Computed values

* SiHOH* → SiOH* + H* on Ru(0001): rev-vdW-DF2 (remark: this method missed its lab check; a bond is so stretched that an adsorbate may be little more than its pieces; no saddle was found on the path) E_max(proposed path) − E(adsorbed reactant) 0.00 eV
* amorphous InGaZnO4 of low density (4.75 g/cm³), O atom (neighbours Ga at 1.96 Å (which has 4 O), In at 2.19 Å (5 O), In at 2.21 Å (5 O), In at 2.25 Å (5 O); 2.71 Å from the defect) at an O vacancy (charge +2; the missing O was bonded to 2 In, 1 Ga and 1 Zn; nearest metals Ga at 2.1 Å, In at 2.2 Å, In at 2.7 Å, Zn at 2.9 Å and Ga at 3.1 Å): r2SCAN meta-GGA (remark: not checked against measurements; a learned potential made the glass; includes a lasting rearrangement of the glass; without the cell's charged background, about 0.2 eV higher per unit of positive charge; with the core hole its sign may differ) initial-state O 1s core-level shift (CLS) from the mean O binding energy in the defect-free film 1.40 eV, ΔE_B(O 1s, initial state) with respect to the same site in the defect-free cell 0.81 eV
* hydroxylated (101) surface of α-cristobalite SiO₂, 4.9 OH nm⁻², all single silanols, reaction O-AlMe(OiPr)* + H → O-AlMe* + iPrOH (ligand's removal by a hydrogen atom; following O-H* + AlMe2(OiPr) → O-AlMe(OiPr)* + CH4; the grafted Al is bonded to one O and one OH of the surface), in-plane supercell area 1.63 nm²: HSE06-D3(BJ)//r2SCAN+rVV10 (remark: not checked against measurements) activation energy from the adsorbed state 0.85 eV, saddle-point energy relative to the separated reactants 0.84 eV, energy barrier of the reverse surface reaction, from adsorbed products 0.53 eV, overall energy barrier including desorption (largest rise from any state to a later one) 1.01 eV
* monoclinic HfO2(001) on amorphous SiO2, O atom (bonded to 1 Si at 1.66 Å and 1 Hf at 1.98 Å with an angle of 104°; 2.1 Å from the defect's centre; 0.7 Å into the amorphous SiO2 from the interface) at interstitial H (charge -1; 2.3 Å into the amorphous SiO2 from the interface) in a stack: r2SCAN ΔSCF on HSE06 geometries (remark: atoms' shifts narrowly missed their lab check; one small model of the interface; includes a wider rearrangement of the stack; atoms move off their sites; includes this model's interface dipole) O 1s binding energy shift with respect to the average peak position within the monoclinic HfO₂ without the defect -1.44 eV
* clean Si(001)-2×1, reaction Bi (adatom) + Si (top layer) → Bi (top layer) + Si (adatom) (incorporation of an adatom), 2.36 nm² cell: r2SCAN+rVV10 ⟨r⟩ of the Bi–host bonds with Bi in the adatom position 2.67 Å, average bond length between Bi in the topmost layer and the host atoms 2.70 Å
* gaseous GeMe2(NH2)2, name: diaminodimethylgermane: PBE0-D3(BJ)//ωB97X-D3(BJ) (remark: not checked against measurements) vertical ionization potential 8.56 eV, adiabatic IE 7.97 eV
* Si(110) with all other surface sites terminated by H, reaction SiCl3* + H* → SiCl2* + HCl(g) (elimination from an adsorbed fragment; the group's Cl leaves with the other site's H, and its Si atom bonds to that site) at two bonded surface atoms (Ge-SiCl3 and Ge-H), A_cell = 1.25 nm²: RPBE//r2SCAN+rVV10 (remark: not checked against measurements; the saddle may be that of another motion) reaction barrier 2.23 eV, reverse energy barrier from the product state before desorption 0.33 eV
* splitting of YCl₂(H₂O)-OY(OH)₂(H₂O) (Y₂O₃ model cluster) at the Y–O bond by H₂O₂ (its O–O bond remaining unbroken) under aqueous conditions, 3 additional explicit water molecules, 1 M etchant, pathway in which the metal first binds the incoming group: ωB97M-V/C-PCM//B3LYP-D4 (remark: this method missed its lab check; the metal has fewer neighbors than in many solids, so may react far more easily than its film; the metal may hold too few waters; ωB97M-V's barriers on metals are below measured ones; forms with a further bridge, which can be much lower, were left out) ΔG‡ at 25 °C (maximum rise in G from the reactants or any prior minimum) 56.9 kJ mol⁻¹, lg(k/s⁻¹) per bond from Eyring theory at 25 °C and c(etchant) = 1 mol/L 2.8
* an extra Al atom in hydrogenated amorphous silicon carbide (SiC:H) with 42% H, charge 0, mean over cells' lowest sites: PBEsol on r2SCAN geometries (remark: not checked against measurements; the glass is a bond-switching model) incorporation energy with respect to bulk Al 1.49 eV, solution energy relative to a free aluminum atom -2.32 eV
* anatase TiO2 with 2 Y for Ti and 1 Mo for Ti in 8 formula units, lowest arrangement found, stress-free, space group P1: r2SCAN+rVV10 (remark: not checked against measurements; the anatase cell is partly reconstructed) maximum deviation of oxygen from its ideal crystallographic position 1.26 Å
* CH2OH adsorbed on Hf/N-terminated HfN(100): optB88-vdW//rev-vdW-DF2 (remark: the same calculation in rev-vdW-DF2 missed its lab check; the program warned about an electronic state) formation energy referenced to gas-phase CH₄, H₂O and H₂ 0.27 eV
* amorphous Al₂O₃ with 7.2×10¹⁴ OH/cm², Mo(C6H6)2 adsorbed, A = 1.11 nm², P = 10 Pa: transition-state theory on rev-vdW-DF2//r2SCAN+rVV10 (remark: not checked against measurements; a structure isn't fully relaxed; one patch of a glass that a learned potential made; the slab has a lower form) log10(equilibrium coverage) of the molecularly adsorbed species at 250 °C, as a fraction of sites and with reactions neglected -5.8